Calculated properties

compound, space group, functional, main peak position of the TDDFT energy-loss function [eV]
NpIrSn, Amm2, time-dependent r²SCAN, 16.4
Al2AsP, P-4m2, time-dependent LDA, 16.1